Computed values

## NiAl in Pm-3m, large monolayer island on the (110) surface, unreconstructed, Wulff shape at 0 K from the step along [1-10], the step along [1-11] and the step along [001]
GGA-PBEsol results
remark: the same calculation in r2SCAN+rVV10 missed its lab check
greatest island width divided by narrowest island width: 1.40
island perimeter fraction of [1-10]-oriented steps: 38 %
island perimeter fraction of [1-11]-oriented steps: 14 %
island perimeter fraction of [001]-oriented steps: 48 %